Calculated properties

[HSE06] CaHgSn2O6 [R3]: volume per atom = 14 Å^3/atom
[r2SCAN with independent particles and HSE06's gap, at 589 nm] InAlSiO4 [Pna21]: birefringence at 589 nm (if below the direct band gap) = 0.290, refractive index at 589 nm (for photon energies below the direct gap) = 2.01